## AlRhF6 [P21/c]
DFT-r2SCAN results
net spin moment: 0.00 μ_B/atom